compound  space group  system  theory  remark  result
gaseous B(CF3)3  -  name: tris(trifluoromethyl)borane  ωB97M-V without VV10//ωB97X-D3(BJ)  -  molecular dipole moment 0.01 D
hexagonal Os  P63/mmc, #194  free-standing (11-20) slab, 0.41 nm thick,, 3 atomic layers  PBEsol + non-self-consistent spin-orbit coupling on rescaled r2SCAN geometries  functionals differ widely on its moments  N(EF) 1.37 states/(eV atom)
F⁻ production by DEA to gas-phase ZnFCl with ZnCl as the neutral fragment  -  -  B2GP-PLYP-D3(BJ)//ωB97X-D3(BJ)  not checked against measurements  thermochemical threshold at 0 K 1.76 eV
reaction H2* + O* → OH* + H* on Mo(111)  -  -  optB88-vdW//rev-vdW-DF2  the same calculation in rev-vdW-DF2 missed its lab check  activation energy relative to the separately adsorbed reactants 0.46 eV
interstitial Rh in amorphous Ta39Al14N47  -  relaxed from the largest voids, mean over sites  DFT-r2SCAN  a learned potential made the glass  electrons lost by Rh at its resting site (Bader analysis) -0.92 e; volume of the Bader basin of Rh at its resting site 19.3 Å^3; magnetic moment of Rh at rest 0.0 Bohr magnetons; distance from Rh to its nearest neighbor at rest 2.17 angstrom
pair of neutral Mg and Pb atoms in vacuum  -  lowest electronic state found, head-on collision, by centre-of-mass energy  scalar-relativistic ωB97M-V  not checked against measurements  closest-approach distance at 300 eV 0.812 angstrom; closest-approach distance at 1000 eV 0.566 angstrom; closest-approach distance at 3000 eV 0.3919 angstrom
gas-phase ion-pair formation e⁻ + TiF4(NMe3) → TiF4⁻ + NMe3⁺ + e⁻  -  -  B2GP-PLYP-D3(BJ)//ωB97X-D3(BJ)  not checked against measurements  thermochemical threshold at 0 K 7.11 eV
aqueous cleavage of the Hf-O bond of Hf(OH)3-OHf(OH)3 (a cluster model of HfO2) by oxalic acid  -  3 further explicit waters, etchant at 1 mol/L, a path on which the metal first binds the new group  ωB97M-V/SMD//B3LYP-D4  this method missed its lab check; rough, as its top isn't a saddle; the metal has fewer neighbors than in many solids, so may react far more easily than its film; the metal may hold too few waters; ωB97M-V's barriers on metals are below measured ones; forms with a further bridge, which can be much lower, were left out  effective activation Gibbs energy at 25 °C (maximum rise above the lowest preceding minimum, reactants included) 70.8 kJ mol⁻¹; log10 of the Eyring rate constant per bond (s⁻¹) at 25 °C and 1 M etchant 0.4
surface reaction CH3CH(CH3)OH_ads → CH3C(CH3)OH_ads + H_ads on Ir(111) with 11.6 × 10¹⁴ cm⁻² of preadsorbed F  -  1.03 nm² cell  harmonic transition-state theory on optB88-vdW//rev-vdW-DF2  the same calculation in rev-vdW-DF2 missed its lab check on clean surfaces' barriers; the barrier may be too low, as DFT didn't follow the whole path; may be too fast, as any rise to the separated fragments isn't counted  base-10 logarithm of the forward reaction rate constant in s⁻¹ at 200 °C 8.0; base-10 logarithm of the forward reaction rate constant in s⁻¹ at 300 °C 8.9; base-10 logarithm of the forward reaction rate constant in s⁻¹ at 400 °C 9.5
clean surface of InGaZnO4 in the amorphous phase  -  surface In atom (bonded to 4 O; 4.2 Å below the adsorbate-free surface's top heavy atom) beside reacted F2 (split into F (on Ga and Zn) and F (on Zn)), coverage 0.86 per nm²  r2SCAN ΔSCF on r2SCAN+rVV10 geometries  its lab check passed, but had no case like this; one small patch, and a learned potential made the glass; its calibration, in a metal, may not carry over; other products may be lower  binding energy Eb of the indium 3d5/2 level with respect to the vacuum level of the surface without adsorbates (calibrated to one measured line) 450.62 eV
gaseous MnI2  -  name: manganese diiodide  ωB97M-V//ωB97X-D3(BJ)  spin-contaminated  I 5p character of the orbital vacated on vertical ionization 96 %; root-mean-square (RMS) radius of the orbital from which the electron is removed in vertical ionization 2.3 angstrom
a-SiO2 (4.1 OH/nm²)  -  H2O adsorbed on a full inhibitor layer of 2,2,6,6-tetramethyl-3,5-heptanedione (enol) (bound by Hthd + OH* → C11H19O2* + H2O; 1.4 per nm²), 1.45 nm² cell  transition-state theory on optB88-vdW//r2SCAN+rVV10  r2SCAN+rVV10 missed its lab check on layers' densities and losses; one patch of a glass that a learned potential made; the reference surface relaxed to a lower form; the slab has a lower form  Arrhenius activation energy Ea,des for desorption of the intact molecule, T = 250 °C 0.35 eV; decadic logarithm of the molecular desorption rate constant in s⁻¹ at 150 °C 11.2; decadic logarithm of the molecular desorption rate constant in s⁻¹ at 250 °C 12.0; decadic logarithm of the molecular desorption rate constant in s⁻¹ at 350 °C 12.5; decadic logarithm of the molecular desorption rate constant in s⁻¹ at 450 °C 12.9
hydrogen-free silicon oxycarbide glass with 9 atomic percent carbon (simulated as Si42C10O64)  -  reaction Si-O + H2O → Si-OH + H-O of one molecule with one Si-O bond, at one 1.67 Å bond picked for a low transition state, with the attacked Si bonded to 4 O, and the leaving O to 2 Si at an angle of 133° to the bond  rev-vdW-DF2 on r2SCAN+rVV10 geometries  barely checked against measurements; the glass is a bond-switching model; other bonds change too; probably about 0.2 eV too low, to judge by coupled cluster on molecules; includes the molecule's move from another atom, where it may react more easily  barrier height from the molecule's lowest-energy configuration adjacent to the bond 0.74 eV
cubic Al3Zr  Pm-3m, #221  jump of one matrix aluminum atom into an adjacent vacant aluminum site, 2.89 Å jump with fractional vector 0.5, 0.5, 0  LAK + a wind-force scattering model  the same calculation in r2SCAN missed its lab check; its sign is often wrong in transition metals  K (= Z*w·ρ, j ∥ jump direction, negative along the electron flow) -47 micro-ohm cm
Al  Fm-3m  B step (close-packed, with a triangular microfacet) on the (111) surface, unreconstructed, one layer high  r2SCAN+rVV10 on rescaled PBEsol geometries  this method missed its lab check; not converged with the slab's thickness or the k-mesh; not resolved from 1  ratio of step energies (this one's per length to that of the A step (close-packed, with a square microfacet)) 0.98
hydrogen interstitial defect in amorphous In-Ga-Zn oxide of metal composition In:Ga:Zn = 1:3:2  -  168-atom sample no. 7  r2SCAN + transition-state theory  a learned potential made the glass; the activation energy is too high, to judge by measurements  defect diffusivity at 100 °C in charge state +1, as log10(D in cm²/s) -16.0; defect diffusivity at 200 °C in charge state +1, as log10(D in cm²/s) -13.0; defect diffusivity at 300 °C in charge state +1, as log10(D in cm²/s) -11.0; defect diffusivity at 400 °C in charge state +1, as log10(D in cm²/s) -9.7
an isolated pair of neutral Cu and Rh atoms  -  lowest electronic state found, relative to the separate atoms  scalar-relativistic LDA  not checked against measurements  interaction potential at an internuclear distance of 0.7 Å 572.1 eV; interaction potential at an internuclear distance of 0.8 Å 332.0 eV; interaction potential at an internuclear distance of 0.9 Å 200.6 eV; interaction potential at an internuclear distance of 1 Å 122.8 eV; interaction potential at an internuclear distance of 1.1 Å 74.89 eV; interaction potential at an internuclear distance of 1.2 Å 45.13 eV
cubic IrAl  Pm-3m, #221  N at an interstitial site, most stable site without zero-point energy, N next to 4 Al and 2 Ir  DFT-r2SCAN  the real crystal is probably full of vacancies, unlike this ideal one  minimum N-Al distance 1.85 angstrom; minimum N-Ir distance 1.97 angstrom; distance from N to the nearest ideal Ir lattice site 1.57 angstrom
an O vacancy with added NH near the interface of amorphous SiO2 on amorphous InGaZnO4 (model 2)  -  0.5 Å into the amorphous InGaZnO4 from interface 2  DFT-r2SCAN  one site in one model; the defect moves or rebonds away from this site; a lower structure may be missing; the passivant doesn't stay bonded at the defect; not checked against measurements  binding energy relative to an isolated NH radical (positive if bound) with the Fermi level at the valence band maximum of amorphous InGaZnO4 1.50 eV
F⁻ production by DEA to gas-phase NbF5 with NbF4 as the neutral fragment  -  -  B2GP-PLYP-D3(BJ)//ωB97X-D3(BJ)  not checked against measurements  thermochemical threshold at 0 K 1.95 eV
rock-salt MgO  -  substitutional Zr impurity at the Mg site, in its lowest form at each charge  DD-r2SCAN  the supercell may bias an open shell's anisotropy; not checked against measurements  (dE_f/dε_∥)_min over orientations, (001) biaxial strain, tension positive, q = +1, EF = E_VBM -185 meV/%; largest (most positive) strain derivative of the formation energy among defect orientations, (001) biaxial tension, charge state +1, Fermi level at the valence band maximum -136 meV/%; lowest slope of formation energy vs. tensile strain among defect orientations, uniaxial stress along [110], charge +1, Fermi level at the valence band maximum -87 meV/%; max. dE_f/dε over orientations (uniaxial stress ∥ [110], tensile ε > 0, q = +1, EF = E_VBM) -64 meV/%
zinc-blende InP  -  substitutional Te impurity at the P site, charge +1, no free-carrier scattering, 1e20 defects/cm³  r2SCAN + T-matrix and Boltzmann transport  this method missed its lab check on dopants that give free carriers  κL (300 K, defect mass perturbation only) 32.2 W m⁻¹ K⁻¹
H-containing amorphous SiOCN (11 at.% H, simulated as Si40O40N18C10H14)  -  one NH3 molecule, at one cell's lowest site, centred 2.18 Å from the nearest atom of the undisturbed glass, closest contact N to H 2.12 Å  rev-vdW-DF2 on r2SCAN+rVV10 geometries  not checked against measurements; the glass is a bond-switching model  solution energy E_sol (gas-phase reference, negative = bound) -0.63 eV
InTaSe2  P-6m2  r2SCAN structure  r2SCAN + SOC + Boltzmann transport with a constant mean free path  the same calculation in r2SCAN missed its lab check; the lattice has imaginary phonons at 295 K in one or more functionals; a component's sign depends on the scattering that is assumed  low-field Hall coefficient R0 for H ∥ a at T = 295 K 6.46 ×10⁻¹⁰ m³/C; initial slope dρ_H/dB of the ordinary Hall resistivity at 295 K for B ∥ c (negative if electron-like) 2.04 ×10⁻¹⁰ m³/C; ordinary RH at 295 K (low-field limit, directional average, negative if electron-like) 4.99 ×10⁻¹⁰ m³/C
OSiO* on Si-terminated TaSi2(10-12)  -  -  RPBE//rev-vdW-DF2  the same calculation in rev-vdW-DF2 missed its lab check  formation energy E_f with respect to gaseous H2O, SiH4 and H2 -1.43 eV
HfSi2  Cmcm  interstitial Hf  PBEsol + defect scattering theory  not checked against measurements; less reliable, as a host atom has left its site; another form may be the real one  direction-averaged residual resistivity per atomic percent in the dilute limit 69.4 μΩ cm per at.%
SiO2 on the {0001} faces of 4H-SiC (structural model 3)  -  mean line of the regular Si atoms inside the amorphous SiO2 in a stack  HSE06 ΔSCF  one small model of the interface; includes this model's interface dipole  BE(Si 2p) from the valence-band edge EV of 4H-SiC after calibration against a single measured line 102.11 eV
amorphous 5:1:6 indium-gallium-zinc oxide  -  Zn atom (bonded to 4 O at 1.91 to 2.18 Å), defect-free, quenched sample 1  LAK on r2SCAN geometries  such values missed their lab check; a learned potential made the glass; the sign means little, as η is near 1  electric quadrupole interaction constant C_Q(⁶⁷Zn) -23.3 MHz
the gas-phase dissociation Ga(CF3)2⁺ → Ga(CF3)⁺ + CF3  -  -  ωB97M-V//ωB97X-D3(BJ)  not checked against measurements  energy of dissociation at 0 K 1.68 eV
polar orthorhombic (Pca21) HfO2 with Ta on 3.12% of the cation sites and N on 1.56% of the anion sites  -  stress-free, one quasi-random Hf31TaO63N cell  DFT-r2SCAN  not checked against measurements  unit-cell edge length a 5.246 angstrom; b lattice parameter 5.025 angstrom; unit-cell dimension along the c axis 5.058 angstrom
monoclinic HfO2  P21/c, #14  substitutional vanadium impurity at the Hf site, net spin 0 μB at charge +1 and 1 μB at charge 0  HISS  this method missed its lab check  (0/+) donor level above the valence band 1.62 eV; (0/+) donor level below the conduction band 4.96 eV
N_O in amorphous In-Zn oxide (In:Zn = 1:1)  -  mean over sites, Fermi level at the conduction band minimum, against ½N2 and ½O2  DD-PBE0  a learned potential made the glass; not checked against measurements, and a related check on crystals missed  charged-state formation energy (q = +1) 5.45 eV; charged-state formation energy (q = -1) 3.95 eV